Calculated properties

Q: What does transition-state theory on rev-vdW-DF2//r²SCAN+rVV10 (no better than guessing on published processes) give for the initial uptake of (ethylcyclopentadienyl)(pyrrolyl)ruthenium with no inhibitor on pristine Ru(0001) against a methylated amorphous SiO₂ model of SiOCH bearing 2.8 Si-CH₃ and 1.4 OH groups per nm² (precursor pressure of 10 Pa) (remark: this method missed its lab check on sticking probabilities; first steps on ideal surfaces, not a film's selectivity; one patch of a glass that a learned potential made; the slab may have a lower form; this approach missed its lab check on selectivity; uptake on Ru(0001) may be too high)?
A: The log10 of the Ru(0001)/SiOCH uptake rate ratio at 150 °C is 12.8, the log10 of the Ru(0001)/SiOCH uptake rate ratio at 250 °C is 10.5 and the log10 of the Ru(0001)/SiOCH uptake rate ratio at 350 °C is 9.0.